Computed values

At the HSE06 level, the (O_As–H_i) defect complex in zincblende AlAs (F-43m) shows a binding energy (positive if they attract) (Fermi level at the valence band's top) of 0.19 eV, a binding energy (positive if they attract) (Fermi level at mid-gap) of 1.84 eV, a binding energy (positive if they attract) (Fermi level at the conduction band's bottom) of 0.52 eV and a binding energy (positive if they attract) (between neutral defects) of 2.79 eV.
At the r2SCAN level, Ag2Te4O11(010) surface (P-1) (a half layer of O termination above a half layer of O and O) shows a filled surface states above valence top of 0.35 eV and a tensile surface stress averaged over directions of 0.0 N/m.
At the r2SCAN level, the (Be_Ga–Va_Ga) defect complex in zincblende GaSb (F-43m) shows a binding energy (positive if they attract) (Be_Ga(-1) + v_Ga(-2) → Be_Ga–v_Ga(-3)) of -0.41 eV.
At the r2SCAN+rVV10 with HSE06 band edges level, the Mg_Si defect in Cu2MgSiTe4 (I-42m) (in the growth that favours it most) shows a formation energy with Fermi level in mid gap of 0.93 eV.
According to r2SCAN, the (101) surface of Cu3Si (I4/mmm) (ending in half a plane of Cu over Si, Cu and Cu) has a surface energy of 1.57 J/m².
According to r2SCAN+rVV10 with HSE06 band edges, the Va_H defect in C9H10N4S2 (P-1) (site 2i at 0.13 0.06 0.0) (remark: further charges may be stable) has a unpaired electrons (charge 0) of 1 and a unpaired electrons (charge -1) of 0.00.
According to r2SCAN with HSE06 band edges, O on N's site in CdGaON (Pca21) (remark: Its formation energy is below zero at every Fermi level, so either the crystal takes up this defect in bulk, or a competing phase that would limit it isn't listed) has a transition level above valence band (+1/0) of 1.63 eV and a transition level below conduction band (+1/0) of 0.02 eV.
At the HSE06 level, CuGaTeS(110) surface (I212121) (CuGaTe2 termination above CuGaS2, from the bulk band edges) shows an electron affinity of 4.13 eV.
At the r2SCAN level, Ag and Zn on each other's sites in AgZnAsS3 (Cc) (charge: 0) shows an energy to exchange two nearby atoms of 0.57 eV.
According to r2SCAN, half-Heusler TiCoAs(100) surface (a half layer of Co termination above TiAs) has a tensile surface stress averaged over directions of 2.0 N/m.
According to r2SCAN with HSE06 band edges, the F_i defect in KLiYF5 (P21/c) has a unpaired electrons (charge +1) of 0.00, a unpaired electrons (charge 0) of 1 and a unpaired electrons (charge -1) of 0.00.
At the r2SCAN level, CuIn5S8 thiospinel(110) surface (a half layer of In2S4 termination above CuIn3S4) shows a tensile surface stress averaged over directions of 0.3 N/m.
At the r2SCAN+rVV10 level, IrF5 (C2/c) shows a formation energy of -1.59 eV per atom.
According to r2SCAN with HSE06 band edges, the H_i defect in RbPt2S3 (R-3m) has a unpaired electrons (charge +1) of 0.00, a unpaired electrons (charge 0) of 1 and a unpaired electrons (charge -1) of 0.00.
According to HSE06, the (110) surface of Sr2CoGe2O7 (P-421m) (ending in Sr over 2 O, from the bulk band edges) has an electron affinity of 1.49 eV.
According to HSE06, the (2-1-14) surface of MnInGaF6 (P312) (ending in F over MnInGaF4, from the bulk band edges) has an electron affinity of 2.55 eV.